Simulation summary

formula	system	theory	remark	reverse reaction barrier with respect to separately adsorbed products [eV]
HCHO* → HCO* + H* on Ru(0001) precovered with 1.3 dmpd nm⁻²	1.59 nm² cell, dmpd: 2,4-dimethylpentadienyl	rev-vdW-DF2	this method missed its lab check on clean surfaces' barriers; an adsorbed state may be short-lived	0.64